We ran PET-OMAD-S (machine-learned potential) on B3Ir2 [#194] and found that its G_Hill is 65.18 GPa, its Hill-averaged Young's modulus is 181.9 GPa, its elastic stiffness constant C11 is 292.1 GPa, its elastic stiffness constant C12 is 253.7 GPa, its elastic stiffness constant C13 is 248.8 GPa and its elastic stiffness constant C33 is 705.8 GPa. When TiVZr2 [#216] is calculated with AM05, the calculated E_gap is 0.00 eV. When BGaIn2P4 [#6] is calculated with SCAN0, the calculated E_gap is 1.94 eV. When CuO4S [#82] (with the lattice vectors of AgSO4) is calculated with PBEsol (remark: doubtful: the cells may be in different spin or electronic states, so their differences needn't come from the stated change), the lowest zone-centre optic mode frequency (negative when imaginary) is 127.2 cm⁻¹. We ran PET-OMAD-S (machine-learned potential) on CuHf2Ru [#225] (uniaxial strain ∥ [110]: +1.6%, transverse dimensions constant) and found that its lowest zone-centre optic mode frequency (negative when imaginary) is 81.28 cm⁻¹. We ran r²SCAN on LaNRh2Si2 [#139] and found that its e-ph resistivity at 300 K (I ∥ ab) is 29.90 micro-ohm cm, its c-axis ρe-ph at 300 K is 26.85 micro-ohm cm, its λe-ph is 0.521 and its electronic MFP λe (T = 300 K) is 6.859 nm. When As2CuO2Y2Zn [#115] (under biaxial strain of +2.4% in the (110) plane, other dimensions fixed) is calculated with r²SCAN, the ⟨dNN⟩ is 2.385 angstrom, the min. As–1NN distance is 2.524 angstrom and the distance from arsenic to the furthest atom in its first coordination sphere is 2.524 angstrom. We ran HSE06 on AgCd2InS4 [#121] (at 6 GPa) and found that its volume per atom is 23.1 Å³/atom. When BHf2 [#160] is calculated with r²SCAN (remark: without LO-TO splitting), the top zone-centre optical mode is 782 cm⁻¹. We ran HSE06 on Ag2HfO6W [#148] and found that its volume per atom is 12.3 Å³/atom. We ran r²SCAN on γ-CdH2O2 (+3% (001) biaxial strain) and found that its lowest zone-centre optic mode frequency (negative when imaginary) is 68.55 cm⁻¹, its mean clamped-ion dielectric constant is 3.204 and its polarization-averaged long-wavelength refractive index is 1.790. Measurements on unstrained CdH2O2 (P-3m1) find a refractive index of 1.802 (at 589 nm, middle principal value). We ran SCAN on Rh2CuSn [Fm-3m] (on the lattice of Rh2CuGe) and found that its calculated E_gap is 0.00 eV. We ran PBEsol on Nb4WMo3 [P4/mmm] and found that its DOS within ~0.2 eV of EF is 0.628 states/eV per atom, its G_Hill is 86.22 GPa, its Hill-averaged Young's modulus is 230.7 GPa, its elastic stiffness constant C11 is 408.8 GPa, its elastic stiffness constant C12 is 151.5 GPa and its elastic stiffness constant C13 is 151.4 GPa. We ran HSE06 on AuMg3Pt2 [#123] (under biaxial strain of +1.5% in the (110) plane, other dimensions fixed) and found that its DOS within ~0.2 eV of EF is 0.217 states/eV per atom, its strain energy is 5.501 meV per atom and its average in-plane stress (tensile positive) is 3.347 GPa. When EuGe3Ni [#107] is calculated with SevenNet-l3i5 (machine-learned potential), the volume per atom is 18.9 Å³/atom. We ran r²SCAN on Hg2Te3Zn [#44] and found that its volume per atom is 33.0 Å³/atom. We ran PET-MAD-S 1.6 (machine-learned potential) on chalcopyrite N2SnZn and found that its volume per atom is 13.5 Å³/atom. When Ag2SSeSnTe [#9] is calculated with PBEsol, the G_Hill is 13.18 GPa, the Hill-averaged Young's modulus is 36.35 GPa, the maximum phonon frequency at Γ (simulation cell) is 278.9 cm⁻¹, the energy relative to the composition-weighted average of Ag2SnSSe2 and Ag2SnSTe2 in their Cmc21 forms is 2.015 meV per atom, the Poisson's ratio (Voigt–Reuss–Hill average) is 0.379 and the polycrystalline P-wave velocity is 3.413 km s⁻¹. We ran PBEsol on Nb4Ta3 [#139] (+1.5% (110) biaxial strain) and found that its lowest zone-centre optic mode frequency (negative when imaginary) is 33.87 cm⁻¹. When Cu2MgSc [#225] is calculated with rSCAN, the volume per atom is 15.9 Å³/atom. We ran MACE-MPA-0 (machine-learned potential) on Cl3RbV [#194] (remark: not the ground state) and found that its formation energy is -1.62 eV/atom. When TiAl3-type Pd3Ta (+1.5% (001) biaxial strain) is calculated with HSE06, the calculated E_gap is 0.00 eV. When C2InSiV4 [#187] is calculated with MACE-MPA-0 (machine-learned potential) (remark: without LO-TO splitting), the top zone-centre optical mode is 507 cm⁻¹. When P3SbSiSnZn2 [#1] is calculated with HSE06, the mean interatomic distance between antimony and its 4 nearest neighbouring atoms is 2.626 angstrom. We ran HSE06 on AsCuTe [#164] (remark: without LO-TO splitting) and found that its top zone-centre optical mode is 237 cm⁻¹. When Cl3F [#36] (at 8 GPa) is calculated with r2SCAN+D3(BJ), the calculated Eg (direct) is 2.419 eV. We ran MS-PBEl on Cu2HgSSeSnTe2 [#8] and found that its calculated E_gap is 0.00 eV. When Ag2KO3PS [#8] is calculated with r2SCAN+D3(BJ), the mean clamped-ion dielectric constant is 4.186 and the polarization-averaged long-wavelength refractive index is 2.046. When Pb3Se3SnTe [#160] is calculated with r²SCAN, the formation energy is -0.46 eV/atom. We ran PET-MAD-S 1.6 (machine-learned potential) on FH2Li3 [#164] and found that its formation energy is -1.36 eV/atom. We ran HSE06 on ErMg3 [#225] (remark: doubtful; without LO-TO splitting) and found that its top zone-centre optical mode is 239 cm⁻¹. When AlInN4Sc2 [#6] (+0.5% (010) biaxial strain) is calculated with evGW@r2SCAN, the calculated Eg (direct) is 3.314 eV.